First-principles data

With HSEsol, we obtain for tetragonal V2O5 (divanadium pentoxide) (P4/n) an optical permittivity ε_opt of 4.65, a frequency of the lowest-lying optic mode at the zone centre of 85 cm⁻¹, a highest zone-centre vibrational frequency including the LO shift of 1142 cm⁻¹, a maximum principal value of the vanadium Born effective charge tensor of 7.89 e and a greatest of the three principal refractive indices of 2.28. When V2O5 (Pmmn) is measured, the electronic permittivity is 4.

Calculations on hexagonal Sr4Nb2O9 (P6_3/m) with r2SCANh yield an optical permittivity ε_opt of 3.42, a frequency of the lowest-lying optic mode at the zone centre of 50 cm⁻¹ and a highest zone-centre vibrational frequency including the LO shift of 819 cm⁻¹.